Task: estimate the r²SCAN result for P incorporated on the C sublattice (P(C)) (next to 4 Sn) in Sn2Si2CGe3 in Cmm2 (x_P = 16.7%).
Answer: density of states within about 0.4 eV of the Fermi level 0.089 states/eV per atom